Calculated properties

monoclinic RbTlGeS3 (C2/m) | r2SCAN+rVV10 shifted to the HSE06 gap | absorption threshold for vertical transitions at α = 1 μm⁻¹ 3.05 eV | calculated absorption onset relative to the band gap 0.50 eV | absorption threshold for vertical transitions at α = 10 μm⁻¹ 3.29 eV | absorption coefficient at 589 nm from direct transitions 0.00 per μm | ideal solar cell efficiency for a 0.5 μm thick absorber with direct absorption only 3.4 %
trigonal KCaLaCl6 (P-31c) | r2SCAN+rVV10 shifted to the HSE06 gap | absorption threshold for vertical transitions at α = 1 μm⁻¹ 6.72 eV | calculated absorption onset relative to the band gap 0.13 eV | absorption threshold for vertical transitions at α = 10 μm⁻¹ 7.03 eV | absorption coefficient at 589 nm from direct transitions 0.00 per μm | ideal solar cell efficiency for a 0.5 μm thick absorber with direct absorption only 0.0 %
trigonal Mg2ZnCl6 (P-31m) | r2SCAN+rVV10 shifted to the HSE06 gap | absorption threshold for vertical transitions at α = 1 μm⁻¹ 6.35 eV | calculated absorption onset relative to the band gap 0.09 eV | absorption threshold for vertical transitions at α = 10 μm⁻¹ 6.75 eV | absorption coefficient at 589 nm from direct transitions 0.00 per μm | ideal solar cell efficiency for a 0.5 μm thick absorber with direct absorption only 0.0 %
ABW-type RbAlSiO4 | r2SCAN shifted to the HSE06 gap | absorption threshold for vertical transitions at α = 1 μm⁻¹ 7.65 eV | calculated absorption onset relative to the band gap 1.40 eV | absorption threshold for vertical transitions at α = 10 μm⁻¹ 8.14 eV | absorption coefficient at 589 nm from direct transitions 0.00 per μm | ideal solar cell efficiency for a 0.5 μm thick absorber with direct absorption only 0.0 %
CsRb3H4 (I4/mmm) | r2SCAN+rVV10 shifted to the HSE06 gap | absorption threshold for vertical transitions at α = 1 μm⁻¹ 3.53 eV | calculated absorption onset relative to the band gap 0.11 eV | absorption threshold for vertical transitions at α = 10 μm⁻¹ 3.99 eV | absorption coefficient at 589 nm from direct transitions 0.00 per μm | ideal solar cell efficiency for a 0.5 μm thick absorber with direct absorption only 1.2 %
triclinic C12H32S2Si4 (P-1) | r2SCAN+rVV10 shifted to the HSE06 gap | absorption threshold for vertical transitions at α = 1 μm⁻¹ 5.26 eV | calculated absorption onset relative to the band gap 0.30 eV | absorption threshold for vertical transitions at α = 10 μm⁻¹ 6.54 eV | absorption coefficient at 589 nm from direct transitions 0.00 per μm | ideal solar cell efficiency for a 0.5 μm thick absorber with direct absorption only 0.0 %
orthorhombic CsNaHgS2 (Cmme) | r2SCAN+rVV10 shifted to the HSE06 gap | absorption threshold for vertical transitions at α = 1 μm⁻¹ 3.83 eV | calculated absorption onset relative to the band gap 0.36 eV | absorption threshold for vertical transitions at α = 10 μm⁻¹ 4.12 eV | absorption coefficient at 589 nm from direct transitions 0.00 per μm | ideal solar cell efficiency for a 0.5 μm thick absorber with direct absorption only 0.2 %
Fr2RbH3 (I4/mmm) | r2SCAN+rVV10 shifted to the HSE06 gap | absorption threshold for vertical transitions at α = 1 μm⁻¹ 3.03 eV | calculated absorption onset relative to the band gap 0.00 eV | absorption threshold for vertical transitions at α = 10 μm⁻¹ 3.65 eV | absorption coefficient at 589 nm from direct transitions 0.00 per μm | ideal solar cell efficiency for a 0.5 μm thick absorber with direct absorption only 4.2 %
triclinic NiRhF4 (P-1) | r2SCAN+U shifted to the HSE06 gap | absorption threshold for vertical transitions at α = 1 μm⁻¹ 3.31 eV | calculated absorption onset relative to the band gap 0.24 eV | absorption threshold for vertical transitions at α = 10 μm⁻¹ 4.62 eV | absorption coefficient at 589 nm from direct transitions 0.00 per μm | ideal solar cell efficiency for a 0.5 μm thick absorber with direct absorption only 2.1 %
orthorhombic BiMg2O2(AsO4) (Cmcm) | r2SCAN shifted to the HSE06 gap with spin–orbit coupling | absorption threshold for vertical transitions at α = 1 μm⁻¹ 4.53 eV | calculated absorption onset relative to the band gap 0.08 eV | absorption threshold for vertical transitions at α = 10 μm⁻¹ 4.97 eV | absorption coefficient at 589 nm from direct transitions 0.00 per μm | ideal solar cell efficiency for a 0.5 μm thick absorber with direct absorption only 0.0 %
Na4ThSe4 (C2/m) | r2SCAN+rVV10 shifted to the HSE06 gap | absorption threshold for vertical transitions at α = 1 μm⁻¹ 3.07 eV | calculated absorption onset relative to the band gap 0.16 eV | absorption threshold for vertical transitions at α = 10 μm⁻¹ 3.67 eV | absorption coefficient at 589 nm from direct transitions 0.00 per μm | ideal solar cell efficiency for a 0.5 μm thick absorber with direct absorption only 3.7 %
monoclinic RbLiPbCl4 (P21/m) | r2SCAN shifted to the HSE06 gap with spin–orbit coupling | absorption threshold for vertical transitions at α = 1 μm⁻¹ 4.39 eV | calculated absorption onset relative to the band gap 0.03 eV | absorption threshold for vertical transitions at α = 10 μm⁻¹ 4.41 eV | absorption coefficient at 589 nm from direct transitions 0.00 per μm | ideal solar cell efficiency for a 0.5 μm thick absorber with direct absorption only 0.0 %
trigonal TlInCr2O8 (P-3m1) | r2SCAN shifted to the HSE06 gap | absorption threshold for vertical transitions at α = 1 μm⁻¹ 4.11 eV | calculated absorption onset relative to the band gap 0.09 eV | absorption threshold for vertical transitions at α = 10 μm⁻¹ 4.17 eV | absorption coefficient at 589 nm from direct transitions 0.00 per μm | ideal solar cell efficiency for a 0.5 μm thick absorber with direct absorption only 0.0 %
monoclinic Na3AsSO3·7H2O (P21) | r2SCAN shifted to the HSE06 gap | absorption threshold for vertical transitions at α = 1 μm⁻¹ 5.42 eV | calculated absorption onset relative to the band gap 0.32 eV | absorption threshold for vertical transitions at α = 10 μm⁻¹ 6.60 eV | absorption coefficient at 589 nm from direct transitions 0.00 per μm | ideal solar cell efficiency for a 0.5 μm thick absorber with direct absorption only 0.0 %
rhombohedral La2Th5O13 (R3m) | r2SCAN shifted to the HSE06 gap | absorption threshold for vertical transitions at α = 1 μm⁻¹ 4.67 eV | calculated absorption onset relative to the band gap 1.02 eV | absorption threshold for vertical transitions at α = 10 μm⁻¹ 6.44 eV | absorption coefficient at 589 nm from direct transitions 0.00 per μm | ideal solar cell efficiency for a 0.5 μm thick absorber with direct absorption only 0.0 %
monoclinic CoInGa2O6 (C2/c) | r2SCAN+U shifted to the HSE06 gap | absorption threshold for vertical transitions at α = 1 μm⁻¹ 3.26 eV | calculated absorption onset relative to the band gap 0.08 eV | absorption threshold for vertical transitions at α = 10 μm⁻¹ 3.33 eV | absorption coefficient at 589 nm from direct transitions 0.00 per μm | ideal solar cell efficiency for a 0.5 μm thick absorber with direct absorption only 2.5 %